First-principles data

When Sr substituting for Rb in RbZn4As3 [P4/mmm] (1 in 4) is calculated with PBE, the lattice parameter a is 4.250 Å, the lattice parameter c is 10.03 Å, the average distance from the dopant site to its 20 nearest neighbors is 3.909 Å and the atomic volume change ΔΩ/Ω_0 is -2.948 %.